formula	symmetry	system	functional	remark	result
tetragonal MnFePd3Ni3	No. 115	-	DFT (LDA)	-	magnetic moment 1.17 μB/atom
trigonal Co2AuCu3Sn6	No. 149	+3.6% [11-20] uniaxial strain	DFT-PBEsol	doubtful	energy relative to the unstrained cell 7.050 meV/atom
monoclinic K2MnVF8	No. 13	-	PBE+U	-	volume 15.3 Å³/atom
monoclinic CrBr2	No. 12	at p = 3 GPa	DFT (LDA)	not the ground state; doubtful: it relaxed to a cell whose proportions differ from the given one's by over 8%	volume 21.7 Å³/atom